Simulation summary

crystal  space group  functional  calculated electronic band gap [eV]
Ag₂CdSiTeS₃  Cm  DFT (r2SCAN)  0.95
Na₈Ba₄Mg₃Zn(PO₄)₈  P-1  hybrid DFT (HSE06)  6.95
Sn₇Ge₁₅IrO₄₄(PO₄)  P1  r²SCANh  1.88
Ca₃MgO  Pm-3m  DFT (r2SCAN)  0.00